formula, system, method, remark, result
"InGaZnO4 (amorphous, low density, 4.75 g/cm³)", "Zn atom (bonded to 3 O at 1.83 to 2.01 Å), defect-free, quenched sample 2", r²SCAN, such values missed their lab check; a learned potential made the glass, quadrupole coupling C_Q of ⁶⁷Zn 51.0 MHz; field-gradient asymmetry η 0.59
Si30C10O55H30 model of organosilicate glass (SiCOH) with a methyl-to-silicon ratio of 1:3, "reaction Si-O + H2 → Si-H + H-O of one molecule with one Si-O bond, at one 1.63 Å bond picked for a low transition state, with the attacked Si bonded to 4 O, and the leaving O to 2 Si at an angle of 126° to the bond", r²SCAN on r²SCAN+rVV10 geometries, the same calculation in r2SCAN+rVV10 missed its lab check on reaction energies; the glass is a bond-switching model, "reaction energy (from the free gas and the empty glass, negative if favourable) 1.05 eV"